Computed values

1. (100) RhSn₄ surface (P4/nbm), 12.6 Å film: DFT-HSE06 density of states within about 0.2 eV of the Fermi level 0.397 states/eV per atom